Calculations on YTiF6 [Fm-3m] with SevenNet-l3i5 (machine-learned potential) yield a ΔHf of -3.72 eV per atom.
Calculations on LiSn2Cl5 [P1] (+2% biaxial strain in the (001) plane) with GGA-PBEsol yield a V/N of 27.5 Å3/atom.
With GGA-PBEsol, we obtain for Sc3Ge4 [Cmcm] a computed energy gap of 0.00 eV.
Calculations on VPt5 [P4/mmm] with PET-OMat-S (machine-learned potential) yield a shear modulus (VRH average) of 73.70 GPa, a polycrystalline Young's modulus (Hill) of 199.8 GPa, an elastic constant C11 of 391.4 GPa, an elastic constant C12 of 124.4 GPa, an elastic constant C13 of 181.8 GPa and an elastic constant C33 of 316.0 GPa.
Calculations on V4Nb2MoWS16 [Amm2] with HSE yield a max. atomic spin moment ms of 1.172 Bohr magnetons.
Calculations on KS8 [C2/m] (at 1.5 GPa) with r²SCAN yield a V/N of 24.6 Å3/atom.
Calculations on Rb2TeO2F4 [I4/m] (-2.25% uniaxial strain along [100]) with r²SCAN (remark: doubtful: two programs disagree under PBEsol) yield a V/N of 18.8 Å3/atom.
Calculations on HfCu4Zn [F-43m] (-1.5% uniaxial strain along [110]) with GGA-PBEsol yield a V/N of 13.2 Å3/atom.